Simulation summary

Formula, Method, Remark, Jump rate per path over the step edge to the lower terrace at 25 °C [s⁻¹], Jump rate per path over the step edge to the lower terrace at 100 °C [s⁻¹], Jump rate per path over the step edge to the lower terrace at 250 °C [s⁻¹], Jump rate per path over the step edge to the lower terrace at 400 °C [s⁻¹]
"Al/Al(111), single adatom at a B-type step with alternating Al and Mg edge atoms", transition-state theory on r2SCAN+rVV10, this method missed its lab check on barriers; the added element's arrangement is assumed, 0.32, 150, 170000, 8.2e+06